First-principles data

formula & symmetry & system & method & remark & ΔE$_f$ [eV] \\
\hline
WSe2 & P-6m2 & neutral W vacancy (site 2 of 3), 36-atom cell, Se-rich & r2SCAN & doubtful: it includes the strain energy of another functional's geometry & 3.17 \\
Sc3Ru2Pt & P-3m1 & neutral Ru-on-Sc antisite (next to 4 Pt and 4 Ru), 36-atom cell, from the pure elements & r2SCAN+SOC & - & 3.08 \\
Cd$_3$ZnSn$_2$O$_8$ & Imm2 & Zn$_\text{Cd}$ (q = 0) center (4-fold site), 28 atoms per supercell, pure elements as reference & HSE06 & doubtful: it includes the strain energy of another functional's geometry & -0.54 \\
CsCrTe2 & R3m & neutral Cr vacancy, 28-atom cell, from the pure elements & HSE06 & doubtful: it includes the strain energy of another functional's geometry & 3.85 \\
In$_4$As$_3$Sb & Pmm2 & Li$_\text{i}$ (q = 0) center, 32 atoms per supercell, pure elements as reference & MS-B86bl & doubtful: it includes the strain energy of another functional's geometry & -0.48 \\
Mg3Y3PtSi2 & P-62m & neutral Y-on-Mg antisite, 27-atom cell, from the pure elements & SevenNet-l3i5 (machine-learned potential) & - & 0.32 \\
AgCu$_4$Zn$_8$ & C2/m & V$_\text{Zn}$ (q = 0) center (site 3 of 4), 26 atoms per supercell, pure elements as reference & PET-OMat-S (machine-learned potential) & - & 0.85 \\
InGa$_3$N$_2$As$_2$ & Pm & As$_\text{N}$ (q = 0) center (next to 3 Ga and 1 In), 32 atoms per supercell, pure elements as reference & LDA & doubtful: it includes the strain energy of another functional's geometry & -0.64 \\
TiPd$_9$Al$_2$ & P4/mmm & Pd$_\text{Al}$ (q = 0) center, 48 atoms per supercell, pure elements as reference & r2SCAN & - & 2.58 \\
InAl$_5$ & P4/mmm & In$_\text{Al}$ (q = 0) center (site 3 of 3), 54-atom simulation cell, In-rich chemical potentials & r2SCAN & - & 0.51 \\
Ta$_6$PtSn & Pm$\bar{3}$ & Sn$_\text{Pt}$ (q = 0) center, 32 atoms per supercell, pure elements as reference & LAK & doubtful: it includes the strain energy of another functional's geometry & 1.56 \\
Ca$_3$Ir$_4$Ge$_4$ & I$\bar{4}$3m & Ge$_\text{Ir}$ (q = 0) center, 33 atoms per supercell, pure elements as reference & optB88-vdW & doubtful: it includes the strain energy of another functional's geometry & 1.75 \\